Computed values

Formula, Space group, Case, Method, DOS within ~0.4 eV of EF [states/eV per atom]
In₄SbSe₃, "I4/mmm, No. 139", -, HISS, 0.287
MoPt₄, "I4/mmm, No. 139", "substitutional Ag impurity at the Pt site (Ag_{Pt}) (next to 12 Pt), 2.78% Ag substitution", r²SCAN, 0.916